Computed values

a free-standing (001) film of 6 cation layers cut from monoclinic (P21/c) Hf0.5Zr0.5O2 (Hf and Zr in alternate planes, 2×1 cell, bare, doped with 1 Zn for Hf and 1 O vacancy per 53 Å² cell, dopants in the outermost cation layer at the face with the lower vacuum level before doping) was studied in one-shot HSE06 on r2SCAN+rVV10 orbitals and geometries (remark: the same calculation in r2SCAN+rVV10 missed its lab check), where its segregation energy from the film's middle (negative if favorable) equals -1.840 eV per Zn.